Calculated properties

1. cubic diamond (carbon), complex of substitutional tin and an interstitial hydrogen atom, q = +1, near-C_3v geometry: PBEsol at r2SCAN's lattice length of the defect's H-C bond 1.060 Å
2. hydroxylated monoclinic HfO2(001), with 7.6 bridging OH per nm², Zr atom (in C11H24N3Zr; bonded to 3 N and 2 C, and to 2 O of the surface) of reacted ZrCp(NMe2)3 (turned into C11H24N3Zr (with H from the slab, on Hf and O)), coverage 0.95 per nm²: PBEsol ΔSCF on r2SCAN+rVV10 geometries (remark: its lab check passed, but had no case like this; its calibration, in a metal, may not carry over; other products may be lower; less sure for a transition metal in a compound) E_B(Zr 3d5/2) (adsorbate-free surface E_vac = 0, calibrated to one experimental line) 185.66 eV
3. CH₃OH* → CH₂OH* + H* step on the (101̄5) facet of Ru precovered with 0.6 p-cymene per nm², 1.69 nm² cell, cymene: p-cymene: harmonic transition-state theory on RPBE//rev-vdW-DF2 (remark: the search may have missed a lower arrangement of the layer; any barrier to entering the layer is left out) base-10 logarithm of the reaction probability per incident gas molecule at 300 °C, if not blocked by the layer -6.8
4. amorphous Ga-Zn-O with Ga:Zn = 1:5, O atom (bonded to 4 Zn; 2.64 Å from the defect) at an O vacancy holding one H (charge -1; as H on metal; the missing O was bonded to 2 Ga and 1 Zn; nearest metals Ga at 1.4 Å, Ga at 1.6 Å, Zn at 1.7 Å, Zn at 3.2 Å and Zn at 3.3 Å): DFT-r2SCAN (remark: not checked against measurements; a learned potential made the glass; it may ionize in a larger cell; metals trap two of the electrons, and in HSE06 such forms are almost never as stable as charge +1; without the cell's charged background, about 0.2 eV higher per unit of positive charge; with the core hole its sign may differ) O 1s binding energy shift without final-state effects, relative to the O average in the defect-free film -0.19 eV, initial-state O 1s core-level binding energy shift relative to the same atom in the defect-free structure -0.25 eV